Computed values

Compound & Space group & Theory & Density of states within about 0.2 eV of the Fermi level [states/eV per atom] & Mean Fermi velocity [10⁵ m/s] \\
\hline
Au1 Cu1 Pt2 & P4/mmm & hybrid DFT (HSE06) & 0.449 & 7.788 \\